Computed values

[HSE] MgCdZn₄S₆ (space group P3m1), point defect V_{S}× (site 1 of 6), cell size N_atoms = 36: average outward displacement of the defect's nearest neighbors = -0.068 Å, maximum host-atom displacement = 0.734 Å
[r2SCAN+D3(BJ)] aluminum thiophosphate (AlPS₄) (space group C2/m), point defect V_{S}× (1-fold site), cell size N_atoms = 48 (remark: doubtful: a label or description may not fit the structure that was computed): average outward displacement of the defect's nearest neighbors = -0.210 Å
[r²SCAN] BaZn₂Al (space group R-3m), point defect Al_{Zn}×, cell size N_atoms = 32: average outward displacement of the defect's nearest neighbors = 0.012 Å, maximum host-atom displacement = 0.093 Å
[r²SCAN] Sc5NO5 (space group C2/m), neutral Sc vacancy (site 3 of 3), 33-atom cell: average outward displacement of the defect's nearest neighbors = 0.135 Å, maximum host-atom displacement = 0.250 Å
[r²SCAN] Sc₂In₃ (space group P4/m), point defect V_{In}× (next to 4 In and 8 Sc), cell size N_atoms = 30: average outward displacement of the defect's nearest neighbors = -0.037 Å, maximum host-atom displacement = 0.173 Å
[r²SCAN] MgAg₃ (space group C2/m), point defect V_{Ag}× (site 1 of 3), cell size N_atoms = 32: average outward displacement of the defect's nearest neighbors = -0.034 Å, maximum host-atom displacement = 0.102 Å
[r²SCAN] Sn₇Ge₉ (space group P1), point defect Ge_{Sn}× (site 4 of 7), cell size N_atoms = 32: average outward displacement of the defect's nearest neighbors = -0.121 Å, maximum host-atom displacement = 0.158 Å
[r²SCAN] Co₂NiAl₃ (space group P4/mmm), point defect V_{Al}× (next to 4 Co and 4 Ni), cell size N_atoms = 24: average outward displacement of the defect's nearest neighbors = -0.033 Å, maximum host-atom displacement = 0.048 Å
[r²SCAN] Mg3BN3 (space group P4/mmm), neutral B vacancy, 56-atom cell: average outward displacement of the defect's nearest neighbors = 0.295 Å, maximum host-atom displacement = 0.295 Å
[GGA-PBEsol] CrFe₄Rh (space group F-43m), point defect Rh_{Cr}×, cell size N_atoms = 24 (remark: doubtful): average outward displacement of the defect's nearest neighbors = 0.007 Å, maximum host-atom displacement = 0.010 Å
[r²SCAN] SrMg8Zn4 (space group C2/m), neutral Zn vacancy, 26-atom cell: average outward displacement of the defect's nearest neighbors = 0.011 Å, maximum host-atom displacement = 0.061 Å
[r²SCAN] NiPtBi₂O₈ (space group P2/m), point defect Ni_{Bi}×, cell size N_atoms = 24: average outward displacement of the defect's nearest neighbors = -0.092 Å, maximum host-atom displacement = 0.161 Å
[GGA-PBEsol] ScW₂Fe₉ (space group R-3m), point defect V_{Fe}× (12-fold site), cell size N_atoms = 36: average outward displacement of the defect's nearest neighbors = -0.023 Å, maximum host-atom displacement = 0.174 Å
[r²SCAN] Zr2Pd2Ag2InAl (space group P-4m2), neutral Al-on-Zr antisite (14-fold site), 32-atom cell: average outward displacement of the defect's nearest neighbors = -0.057 Å, maximum host-atom displacement = 0.331 Å
[r²SCAN] La₃Rh₂Pt₇ (space group C2/m), point defect V_{Rh}×, cell size N_atoms = 36: average outward displacement of the defect's nearest neighbors = -0.007 Å, maximum host-atom displacement = 0.145 Å
[r²SCAN] AgZnIn (space group P3m1), point defect In_{Zn}×, cell size N_atoms = 27: average outward displacement of the defect's nearest neighbors = 0.090 Å, maximum host-atom displacement = 0.229 Å
[r²SCAN] Nb₂VO₆ (space group P4₂/mnm), point defect v_{O}× (site 1 of 2), cell size N_atoms = 36 (remark: not the ground state): average outward displacement of the defect's nearest neighbors = -0.003 Å, maximum host-atom displacement = 0.076 Å
[r²SCAN] Mg₅Zn₃O₈ (space group P2/m), point defect V_{O}× (site 2 of 4), cell size N_atoms = 32: average outward displacement of the defect's nearest neighbors = -0.042 Å, maximum host-atom displacement = 0.459 Å
[r²SCAN] Ba₃Ti₂PbO₉ (space group P-3m1), point defect V_{Ba}× (site 2 of 2), cell size N_atoms = 30: average outward displacement of the defect's nearest neighbors = 0.028 Å, maximum host-atom displacement = 0.163 Å
[r²SCAN] Cu2MnGaSe4 (space group I-42m), neutral Ga-on-Cu antisite, 32-atom cell: average outward displacement of the defect's nearest neighbors = 0.031 Å, maximum host-atom displacement = 0.080 Å
[r²SCAN] HfCoSn (space group P-62c), point defect Sn_{Co}× (10-fold site), cell size N_atoms = 36: average outward displacement of the defect's nearest neighbors = 0.145 Å, maximum host-atom displacement = 0.281 Å
[r²SCAN] Pt₂Ni₂Cu₂Al₉ (space group P-3m1), point defect V_{Ni}×, cell size N_atoms = 45: average outward displacement of the defect's nearest neighbors = 0.002 Å, maximum host-atom displacement = 0.144 Å
[GGA-PBEsol] Si11C (space group Pmm2), neutral Si vacancy (site 7 of 7), 48-atom cell: average outward displacement of the defect's nearest neighbors = 0.158 Å, maximum host-atom displacement = 0.605 Å
[r²SCAN] SnSi₃C (space group R3m), point defect V_{Si}× (site 6 of 6), cell size N_atoms = 40: average outward displacement of the defect's nearest neighbors = -0.312 Å, maximum host-atom displacement = 0.359 Å
[r²SCAN] HfGeSi2O8 (space group Immm), neutral Si-on-Hf antisite, 48-atom cell: average outward displacement of the defect's nearest neighbors = -0.200 Å, maximum host-atom displacement = 0.213 Å
[r²SCAN] Tl₂MnSiSe₄ (space group I-42m), point defect Tl_{Si}×, cell size N_atoms = 32 (remark: not the ground state): average outward displacement of the defect's nearest neighbors = 0.360 Å, maximum host-atom displacement = 0.389 Å
[r²SCAN] Sc₅Ag₄Al (space group P4/mmm), point defect V_{Al}×, cell size N_atoms = 40: average outward displacement of the defect's nearest neighbors = -0.095 Å, maximum host-atom displacement = 0.147 Å
[r²SCAN] ZrPtSi₂ (space group P2₁/m), point defect V_{Si}× (8-fold site), cell size N_atoms = 32: average outward displacement of the defect's nearest neighbors = -0.043 Å, maximum host-atom displacement = 0.120 Å
[r²SCAN] strontium copper oxychloride (Sr₂CuO₂Cl₂) (space group I4/mmm), point defect V_{O}×, cell size N_atoms = 35: average outward displacement of the defect's nearest neighbors = -0.062 Å, maximum host-atom displacement = 0.184 Å
[r²SCAN] Sr₂ZnGa₄Ge₃ (space group P-4m2), point defect Ge_{Ga}× (site 1 of 3), cell size N_atoms = 40: average outward displacement of the defect's nearest neighbors = 0.030 Å, maximum host-atom displacement = 0.049 Å
[r²SCAN] Sn₃Ge₂Si₃ (space group P3m1), point defect V_{Si}× (site 3 of 3), cell size N_atoms = 32: average outward displacement of the defect's nearest neighbors = -0.501 Å, maximum host-atom displacement = 1.973 Å
[r²SCAN] Sc₂TeSe (space group P-6m2), point defect V_{Sc}×, cell size N_atoms = 36: average outward displacement of the defect's nearest neighbors = -0.012 Å, maximum host-atom displacement = 0.151 Å